Calculated properties

Crystal & Space group & Theory & Result \\
\hline
Nb$_4$RhIr$_3$ & No. 47 & r²SCAN & elastic modulus c$_{44}$ 142 GPa; elastic modulus c$_{55}$ 129 GPa; elastic modulus c$_{66}$ 128 GPa \\
Sm$_2$BiO$_2$ & No. 139 & r²SCAN & elastic modulus c$_{11}$ 136 GPa; elastic modulus c$_{12}$ 65.7 GPa; elastic modulus c$_{13}$ 37.2 GPa; elastic modulus c$_{33}$ 112 GPa; elastic modulus c$_{44}$ 24.1 GPa; elastic modulus c$_{66}$ 55.3 GPa \\
V$_{13}$Ga$_3$ & No. 38 & r²SCAN & elastic modulus c$_{11}$ 252 GPa; elastic modulus c$_{12}$ 105 GPa; elastic modulus c$_{13}$ 70.5 GPa; elastic modulus c$_{22}$ 209 GPa; elastic modulus c$_{23}$ 102 GPa; elastic modulus c$_{33}$ 268 GPa \\
Tl4Nb2S11 & P-1 & r2SCAN+rVV10 & elastic modulus c$_{24}$ 1.2 GPa; elastic modulus c$_{25}$ 2.5 GPa; elastic modulus c$_{26}$ -3.9 GPa; elastic modulus c$_{34}$ 1.6 GPa; elastic modulus c$_{35}$ -4.7 GPa; elastic modulus c$_{36}$ 1.4 GPa \\